DFT results

Crystal  Symmetry  Functional  Remark  Result  expt.
W4CoSi  I422  DFT-r2SCAN  -  largest atomic magnetic moment 0.54 Bohr magnetons; saturation magnetic polarisation Js 0.11 T; abs((N_↑ − N_↓)/(N_↑ + N_↓)) at EF 23 %; ferromagnetic stabilization energy relative to the lowest competing magnetic order 2 meV per magnetic atom  -
tetragonal Ac2CuO4  I4/mmm, #139  r2SCAN+rVV10  -  largest atomic magnetic moment 0.50 Bohr magnetons; saturation magnetic polarisation Js 0.00 T; ferromagnetic stabilization energy relative to the lowest competing magnetic order -97 meV per magnetic atom  -
Cr2RuGe  F-43m  DFT-r2SCAN  -  largest atomic magnetic moment 2.89 Bohr magnetons; saturation magnetic polarisation Js 0.01 T; abs((N_↑ − N_↓)/(N_↑ + N_↓)) at EF 91 %; ferromagnetic stabilization energy relative to the lowest competing magnetic order -338 meV per magnetic atom  -
orthorhombic FeRa4O5  Cmcm, #63  r2SCAN+U  -  largest atomic magnetic moment 3.34 Bohr magnetons; saturation magnetic polarisation Js 0.00 T; ferromagnetic stabilization energy relative to the lowest competing magnetic order -55 meV per magnetic atom  -
CaMn2As2  I4/mmm  r2SCAN+rVV10  -  largest atomic magnetic moment 3.78 Bohr magnetons; saturation magnetic polarisation Js 0.00 T; ferromagnetic stabilization energy relative to the lowest competing magnetic order -380 meV per magnetic atom  -
cubic Fe7Mg4Ge6  Im-3m, #229  DFT-PBE  -  largest atomic magnetic moment 1.95 Bohr magnetons; saturation magnetic polarisation Js 0.44 T; abs((N_↑ − N_↓)/(N_↑ + N_↓)) at EF 36 %  -
Y2Fe3Ni  R-3m  DFT-r2SCAN  -  largest atomic magnetic moment 2.67 Bohr magnetons; saturation magnetic polarisation Js 0.74 T; abs((N_↑ − N_↓)/(N_↑ + N_↓)) at EF 52 %; ferromagnetic stabilization energy relative to the lowest competing magnetic order 73.3 meV per magnetic atom  -
rhombohedral Fe3KO5  R32, #155  r2SCAN+U  -  largest atomic magnetic moment 3.97 Bohr magnetons; saturation magnetic polarisation Js 0.00 T; ferromagnetic stabilization energy relative to the lowest competing magnetic order -255 meV per magnetic atom  -
LiMnVCl6  P312  r2SCAN+U+rVV10  the magnetic order is undecided  largest atomic magnetic moment 4.48 Bohr magnetons; saturation magnetic polarisation Js 0.42 T; ferromagnetic stabilization energy relative to the lowest competing magnetic order 0.0 meV per magnetic atom  -
cubic MnHgRb2Cl6  Fm-3m, #225  r2SCAN+U  -  largest atomic magnetic moment 4.45 Bohr magnetons; saturation magnetic polarisation Js 0.00 T; ferromagnetic stabilization energy relative to the lowest competing magnetic order -22 meV per magnetic atom  -
cubic FeKCl4  F-43m, #216  r2SCAN+rVV10  -  largest atomic magnetic moment 3.80 Bohr magnetons; saturation magnetic polarisation Js 0.13 T; ferromagnetic stabilization energy relative to the lowest competing magnetic order 0.0 meV per magnetic atom  -
hexagonal FeTc3  P6_3/mmc, #194  DFT-r2SCAN  -  largest atomic magnetic moment 2.54 Bohr magnetons; saturation magnetic polarisation Js 0.38 T; abs((N_↑ − N_↓)/(N_↑ + N_↓)) at EF 49 %; ferromagnetic stabilization energy relative to the lowest competing magnetic order 52 meV per magnetic atom  -
rhombohedral Ni9CaLi2  R-3m, #166  DFT-r2SCAN  -  largest atomic magnetic moment 0.68 Bohr magnetons; saturation magnetic polarisation Js 0.36 T; abs((N_↑ − N_↓)/(N_↑ + N_↓)) at EF 66 %; ferromagnetic stabilization energy relative to the lowest competing magnetic order 18 meV per magnetic atom  -
rhombohedral VNbMn2O6  R3, #146  DFT-r2SCAN  -  largest atomic magnetic moment 4.05 Bohr magnetons; saturation magnetic polarisation Js 0.00 T  -
monoclinic V4NaO5  Cm, #8  r2SCAN+U  the magnetic order is undecided  largest atomic magnetic moment 2.19 Bohr magnetons; saturation magnetic polarisation Js 0.02 T; abs((N_↑ − N_↓)/(N_↑ + N_↓)) at EF 15 %; ferromagnetic stabilization energy relative to the lowest competing magnetic order -189 meV per magnetic atom  -
tetragonal Fe3B  I-42m, #121  DFT-PBE  -  largest atomic magnetic moment 1.98 Bohr magnetons; saturation magnetic polarisation Js 1.69 T; abs((N_↑ − N_↓)/(N_↑ + N_↓)) at EF 0.0 %; ferromagnetic stabilization energy relative to the lowest competing magnetic order 56 meV per magnetic atom  Fe3B (phase not stated): saturation magnetisation 1.6 T (spontaneous magnetisation, approximate)